harmonic transition-state theory on optB88-vdW//rev-vdW-DF2 predicts that BH2Br* → BHBr* + H* on Mo(321) (remark: the same calculation in rev-vdW-DF2 missed its lab check on barriers) has a log10 of the forward rate constant in s⁻¹ at 200 °C of 7.2, a log10 of the forward rate constant in s⁻¹ at 300 °C of 8.2, a log10 of the forward rate constant in s⁻¹ at 400 °C of 9.0, a 300 °C reverse rate constant per site at unit coverages, log10(k/s⁻¹) of 7.6 and a reactive sticking coefficient at 300 °C (log10) of 0.0. harmonic transition-state theory on rev-vdW-DF2 predicts that CH3CH* → CH3C* + H* on Rh(111) (remark: this method missed its lab check on barriers) has a log10 of the forward rate constant in s⁻¹ at 200 °C of 13.0, a log10 of the forward rate constant in s⁻¹ at 300 °C of 13.1, a log10 of the forward rate constant in s⁻¹ at 400 °C of 13.1 and a 300 °C reverse rate constant per site at unit coverages, log10(k/s⁻¹) of 5.7. harmonic transition-state theory on rev-vdW-DF2 gives the reaction C2H6* → C2H5* + H* on Ir(111) (remark: this method missed its lab check on barriers) a log10 of the forward rate constant in s⁻¹ at 200 °C of 7.2, a log10 of the forward rate constant in s⁻¹ at 300 °C of 7.9, a log10 of the forward rate constant in s⁻¹ at 400 °C of 8.5, a 300 °C reverse rate constant per site at unit coverages, log10(k/s⁻¹) of 7.1 and a reactive sticking coefficient at 300 °C (log10) of -4.0. harmonic transition-state theory on optB88-vdW//rev-vdW-DF2 gives the reaction Ru(MeCp)2* → Ru(MeCp)* + (MeCp)* on Ru(0001) (remark: the same calculation in rev-vdW-DF2 missed its lab check on barriers; the saddle is mainly another motion than the bond's breaking) a log10 of the forward rate constant in s⁻¹ at 200 °C of 0.3, a log10 of the forward rate constant in s⁻¹ at 300 °C of 2.5, a log10 of the forward rate constant in s⁻¹ at 400 °C of 4.1, a 300 °C reverse rate constant per site at unit coverages, log10(k/s⁻¹) of -18.1 and a reactive sticking coefficient at 300 °C (log10) of -3.7.